Calculated properties

Task: estimate the DFT (PBEsol) result for V3Co6ZnGa2 in Immm.
Answer: volume 11 A^3/atom

Task: estimate the rVV10 result for Sc2CF2 in P-3m1.
Answer: elastic stiffness coefficient c33 57.73 GPa, elastic stiffness coefficient c44 64.98 GPa and Poisson's ratio (Hill) 0.208

Q: What does MACE-MPA-0 (machine-learned potential) give for Cs4RbCuO2S in P4/mmm?
A: The shear modulus (VRH average) is 7.95 GPa, the Hill-averaged Young's modulus is 21.28 GPa, the elastic stiffness coefficient c11 is 40.21 GPa, the elastic stiffness coefficient c12 is 11.31 GPa, the elastic stiffness coefficient c13 is 11.57 GPa and the elastic stiffness coefficient c33 is 48.47 GPa.

Task: estimate the HSE12 result for LaPbO2Cl in P21/m.
Answer: calculated energy band gap 4.6 eV

Q: What does DFT (PBEsol) give for CoPtSe4 in P2/m (-1.5% uniaxial strain along [010])?
A: The density of states within about 0.2 eV of the Fermi energy is 0.366 states/eV per atom.

Q: What does LAK give for cubic Laves phase TaCr2 (uniaxial ε_[111] = +2%, ε⊥ = 0)?
A: The calculated energy band gap is 0.0 eV.

Task: estimate the MACE-MPA-0 (machine-learned potential) result for Ta5Pt in Cmmm.
Answer: bulk modulus B 234 GPa

Q: What does MS2 give for Sr2PtSe in P4/mmm (on the lattice of Ba2PtSe)?
A: The calculated energy band gap is 1.2 eV.

Task: estimate the HISS result for Ti5Al2 in C2/m (pressurized to 3 GPa) (remark: doubtful: the average over energy may be far from the value at the Fermi level itself, and can even change the other way).
Answer: density of states within about 0.2 eV of the Fermi energy 0.515 states/eV per atom

Task: estimate the TASK result for ZnHfO3 in R-3 (remark: doubtful).
Answer: hole effective mass (harmonic mean over directions) 1.638 mₑ

Task: estimate the HSE06 hybrid DFT result for CsPbO6I in P312 (pressurized to 5 GPa).
Answer: calculated energy band gap 3.3 eV

Task: estimate the r2SCAN meta-GGA result for Zr2TiNbGe2 in P-4m2.
Answer: density 7.063 g/cm3, average nearest-neighbour interatomic distance 2.751 Å, cell length a 3.826 Å, lattice constant c 7.526 Å and average of the 5 shortest interatomic distances from the Zr site 2.818 Å

Task: estimate the r2SCAN meta-GGA result for SnSi5 in C2/m (remark: without LO-TO splitting).
Answer: highest phonon wavenumber at q = 0 (without LO–TO splitting) 500 cm^-1

Task: estimate the DFT (PBEsol) result for Rb2TlI3 in Immm.
Answer: bulk modulus B 13 GPa

Q: What does r2SCAN meta-GGA give for PdZn in P2_13?
A: The density of states within about 0.2 eV of the Fermi energy is 0.384 states/eV per atom.

Task: estimate the EAM (force field) result for Pt2Cu5Ni in I4/mmm.
Answer: transverse sound velocity vt of the polycrystalline aggregate 2.029 km/s and elastic Debye temperature θD 299.0 K